DFT results

1. 2H-MoTe2 [P6_3/mmc]: HSE06 assured electron density-of-states effective mass (HSE06) 1.73 m0
2. Ca2AsI [R-3m]: AMSET without the carriers' screening of phonons (r2SCAN's bands fitted to HSE06's, with spin-orbit coupling) Fröhlich scattering fraction for electrons in the impurity-free crystal at 600 K 98 %, n-type power factor anisotropy at 600 K (AMSET, best-axis peak over worst-axis value at the same doping) 1.1, peak n-type thermoelectric power factor S²σ at 600 K along the most favorable axis, from AMSET 9.4 μW/(cm K²), electron conductivity σn at 600 K (10¹⁹ electrons/cm³, AMSET) 19 S/cm, μn from AMSET at 600 K and 10¹⁹ electrons/cm³ 12 cm² V⁻¹ s⁻¹
3. CdZnGe2P4 [I-4]: G0W0@r2SCAN Nv*K* (electrons, G_0W_0) 2.5, smallest principal electron effective mass (G₀W₀) 0.25 m0, electron effective mass m* from one-shot GW along the axis of largest mass 0.28 m0, assured G₀W₀ conduction-band complexity factor 0.9, assured electron DOS mass mde from one-shot GW 0.15 m0
4. Zn2VN3 [Cmc21]: r2SCAN+rVV10 ρ 5.45 g/cm³, decomposition energy (negative if stable) -113 meV/atom, cohesive energy 4.42 eV/atom
5. Rh7Ir2 [P-3m1], (01-13) surface: r2SCAN+rVV10 electron work function 5.34 eV
6. Ge4SiTe6 [Cc]: r2SCAN+rVV10 bulk modulus B 18 GPa
7. KZn4Sb3O12 [R3]: r²SCAN a-axis lattice thermal conductivity at 300 K (r2SCAN, phonon BTE) 5.07 W/(m K), κ_lat,b (300 K, BTE, r2SCAN) 5.07 W/(m K), c-axis lattice thermal conductivity at 300 K from the Boltzmann transport equation with r2SCAN 5.77 W/(m K), phonon mean free path at which the normalized cumulative κL reaches 0.5 (BTE with r2SCAN, T = 300 K) 81.4 nm, average lattice thermal conductivity κL at 300 K without isotope scattering (Boltzmann transport equation, r2SCAN) 5.34 W/(m K), relative weight of four-phonon processes in the scattering of heat-conducting phonons at 300 K (r2SCAN Boltzmann transport) 6.4 %
8. TbCoSi3(100) surface [I4mm], NM calculation: r²SCAN surface energy 1.36 J m-2
9. Ga2Se5 [I4/m]: HSE06 calculated minimum direct energy gap 2.35 eV
10. Ba4PtO6 [R-3c], (12-32) surface: r²SCAN surface energy 0.86 J m-2
11. LiCu2Ge [Fm-3m]: PBEsol shear modulus 44 GPa, modulus of elasticity 117 GPa
12. NdBi3S6 [P2_1/m]: Boltzmann equation in r2SCAN+rVV10 Wigner coherence term as a fraction of the total lattice thermal conductivity at 300 K (r2SCAN, Boltzmann transport) 15.04 %, lattice thermal conductivity anisotropy ratio κ_max/κ_min at 300 K (BTE, r2SCAN) 3.12, minimum over directions of the lattice thermal conductivity κl at 300 K from r2SCAN Boltzmann transport 0.88 W/(m K), mean phonon Γ/ω at 300 K (r2SCAN BTE) 3.17 %, direction-averaged lattice thermal conductivity κL at 300 K from dispersion-corrected r2SCAN 1.62 W/(m K)
13. FeCrTeO6 [P4_2nm]: r²SCAN bulk modulus B 211 GPa
14. OsSbS(010) surface [P2_1/c]: r2SCAN+rVV10 surface energy 1.49 J m-2
15. CuTlAs [P4/nmm]: r²SCAN bulk modulus B 31 GPa
16. AgGa2AsSe2 [I-4m2], temperature: 300: Boltzmann equation in r2SCAN mean phonon Γ/ω at 300 K (r2SCAN BTE) 3.65 %